crystal, space group, case, theory, remark, result
CHCHCHCHC on Si-terminated C54-TiSi2(111), -, -, optB88-vdW//rev-vdW-DF2, the same calculation in rev-vdW-DF2 missed its lab check; the surface itself rearranges, "E_f (vs. CH4(g), H2(g)) 5.46 eV"
a layer of atomic H on the Ni/Si-terminated NiSi(111) surface, -, "axes b < a < c, 10.4 H atoms/nm²", BEEF-vdW on rescaled rev-vdW-DF2 geometries, "the same calculation in rev-vdW-DF2 missed its lab check on pure metals; metastable, as a structure with two adatoms bonded lies lower", "mean adsorption energy per H atom (H taken from gaseous ½ H2, negative if exothermic) -0.10 eV"
isolated TiO2(110) slab of 18 cation layers cleaved from bulk anatase (I41/amd), -, bare surfaces, LDA on r2SCAN+rVV10 geometries, not checked against measurements, γ_surf (mean of both faces) 1.43 J/m^2; abs(E_vac(top face) − E_vac(bottom face)) 0.00 eV
charge-compensated wurtzite Ga0.75Sc0.25N with 4.17% of the cation sites and 4.17% of the N sites vacant, -, "σ = 0, single SQS configuration, Ga34Sc12N46", DFT-PBEsol, not checked against measurements, piezoelectrically stiffened longitudinal sound velocity along the c axis 6.76 km s⁻¹
vapor-phase ligand metathesis of SiH(CH3)3 with Si2H6 giving SiH2(CH3)2 and CH3SiH2SiH3, -, -, PW6B95-D3(BJ)//ωB97X-D3(BJ), not checked against measurements, enthalpy change of the reaction at 298 K 4.9 kJ/mol
Ta2NiS5, Cmcm, "r2SCAN-relaxed structure, a < b < c", DFT (r2SCAN), "without dispersion, so weakly bound layers or chains may lie too far apart; its Fermi surface is small, so slight doping could change this greatly; it has a gap, or nearly one, in some functional, so may be no metal", "ρλ along the a axis at constant λ 145 ×10⁻¹⁶ Ω m²; b-axis ρ₀λ figure of merit in the constant-mean-free-path approximation 3080 ×10⁻¹⁶ Ω m²; ρλ along the c axis at constant λ 826 ×10⁻¹⁶ Ω m²; resistivity times electron mean free path (same λ for all states, from the directional mean of the conductivity) 356 ×10⁻¹⁶ Ω m²"
the gas-phase ion-pair formation e⁻ + InF3(thf) → InF3⁻ + THF⁺ + e⁻, -, thf: tetrahydrofuran, r2SCAN-D4//ωB97X-D3(BJ), not checked against measurements, thermodynamic threshold (T = 0 K) 7.69 eV
diamond cubic Si, -, "gallium–iron defect pair (Ga_Si–Fe_i), charge +1, spin 2, about Cs symmetry, nucleus: Si with 4 Si at 2.35 to 2.42 Å and 1 Fe at 2.46 Å, 2.46 Å from the atom with the most spin, mean of 2 alike", r2SCAN on HSE06 geometries, -, Voronoi atomic spin population ρ 0.058 electrons
low-density amorphous InGaZnO4 (5.53 g/cm³), -, "O atom (bonded to 2 In and 1 Zn; 3.93 Å from the defect) at an O vacancy holding one H (charge -1; as H on metal; the missing O was bonded to 2 In and 1 Zn; nearest metals In at 2.0 Å, In at 2.1 Å, Zn at 2.7 Å, Zn at 3.5 Å and In at 3.6 Å)", LAK on r2SCAN geometries, "such values missed their lab check; a learned potential made the glass; it may ionize in a larger cell; metals trap two of the electrons, and in HSE06 such forms are almost never as stable as charge +1", C_Q (e²qQ/h) of ¹⁷O 4.38 MHz
"SiFI* -> SiF* + I* on δ-Ni2Si(100) with Ni termination, in the b < a < c setting", -, -, harmonic transition-state theory on rev-vdW-DF2, this method missed its lab check on barriers; an adsorbate has partly split; the saddle is mainly another motion than the bond's breaking, "200 °C forward rate constant, log10(k/s⁻¹) 9.6; 300 °C forward rate constant, log10(k/s⁻¹) 10.1; 400 °C forward rate constant, log10(k/s⁻¹) 10.4"
gaseous TaS, -, name: tantalum monosulfide, r2SCAN-D4//ωB97X-D3(BJ), not checked against measurements; a ground state's spin is unsure, vertical ionization energy 7.19 eV; AIE 7.18 eV
"amorphous mixed oxide of indium, gallium and zinc in the atomic proportions 3:1:2", -, "Ga atom (bonded to 4 O; 3.48 Å from the defect) at an O vacancy holding two H (charge +2; as one H on metal and a hydroxyl; the missing O was bonded to 1 In, 1 Ga and 2 Zn; nearest metals Zn at 1.7 Å, Ga at 2.0 Å, Zn at 2.1 Å, In at 3.0 Å and Ga at 3.4 Å)", DFT (r2SCAN), such values missed their lab check; a learned potential made the glass; includes a lasting rearrangement of the glass, quadrupole interaction constant C_Q of the ⁷¹Ga nucleus 23.1 MHz; asymmetry parameter of the nuclear quadrupole interaction 0.31
HfF4(100) plus one HfF4 unit, -, "reaction Hf(NH3)* + 4 F* → HfF4(NH3)(g) at the added Hf atom (originally bonded to 6 F), in-plane supercell area: 1.52 nm2", RPBE//r2SCAN+rVV10, not checked against measurements, energy change on desorption of the etch product -0.14 eV
amorphous SiO2 with 4.1 F per nm², -, "ligand transfer F* + SiCl4 → Cl* + SiFCl3, which hands Cl to a top Si atom (originally bonded to 3 O and 1 F), 1.45 nm² cell", r2SCAN+rVV10, one patch of a glass that a learned potential made, "Cl-Si separation at the saddle point (bond formed in the reaction) 2.28 Å; Si-F separation at the saddle point (bond formed in the reaction) 1.96 Å; r(Si-Cl) at the TS, bond broken 2.22 Å; r(F-Si) at the TS, bond broken 1.82 Å; ω_imag at the TS, lower bound on its absolute value 104 cm-1"
"gallium zinc oxide (amorphous, 1 Ga per 2 Zn)", -, "Ga atom (bonded to 4 O; 3.69 Å from the defect) at an O vacancy holding one H (charge +1; as H on metal; the missing O was bonded to 2 Ga and 2 Zn; nearest metals Ga at 1.7 Å, Zn at 2.5 Å, Zn at 2.7 Å, Zn at 3.4 Å and Ga at 3.6 Å)", HSE06 on r2SCAN geometries, such values missed their lab check; a learned potential made the glass; includes a lasting rearrangement of the glass, quadrupole interaction constant C_Q of the ⁷¹Ga nucleus 29.8 MHz
beta-Si3N4, P63/m, "antisite nitrogen on the silicon sublattice (N_Si), spin-polarized, total moment 1 μB at charge state -2 and 0 μB at charge state -3", DFT (r2SCAN), such energies were too low in their lab check, "E_em^vert (e⁻ capture, initial q = -2) 0.09 eV; vertical absorption energy for exciting an electron from the defect at charge -3 to the conduction band 3.46 eV; vertical emission energy for recombination of a valence band hole with the defect in charge state -3 1.53 eV; E_opt (vertical), hole photoionization to the valence band from charge -2 4.89 eV"